At the GGA-PBEsol level, a sheet of MgI2 (+1.6% uniaxial strain in its plane, at right angles to a shortest lattice vector) (remark: doubtful; without LO-TO splitting) shows an ω_max(Γ) of 287 1/cm. At the HSE06@PBE level, BeS3 (P-42_1m, no. 113) shows a theoretical E_g (direct) of 2.910 eV. According to GGA-PBEsol, MgPbSn2O6 (P4/mmm, no. 123) has a ΔE_f of -1.52 eV/atom. At the GW (G0W0 from PBE) level, sinoite (Si2N2O) (+1% strain applied along the [100] axis) shows a theoretical band gap E_g of 6.89 eV. At the GGA-PBE level, Ga3AlPAs3 (Amm2) (+1.6% uniaxial strain along [010]) shows a hole eff. mass (directional harmonic avg.) of 0.118 m0, an E_strained − E_unstrained of 1.873 meV/atom and a σ_uniaxial (tensile > 0) of 1.694 GPa. At the DFT-LDA level, Ni2Cu3 (C2/m) (-3% biaxial strain in the (001) plane) shows an E_strained − E_unstrained of 20.10 meV/atom and a mean biaxial stress (tension positive) of -10.53 GPa. At the GGA-PBE level, Sc2In2BN5 (Cm, no. 8) shows an electron effective mass of 0.25 m0. According to DFT-LDA, L12 Pt3Zn (Pm-3m) has a Fermi-surface average of v_F of 4.566 10⁵ m/s, a modulus of rigidity (Hill average) of 85.15 GPa, a VRH-averaged elastic modulus E of 230.6 GPa, an elastic stiffness constant C11 of 335.2 GPa, an elastic stiffness constant C12 of 227.5 GPa and an elastic stiffness constant C44 of 115.8 GPa.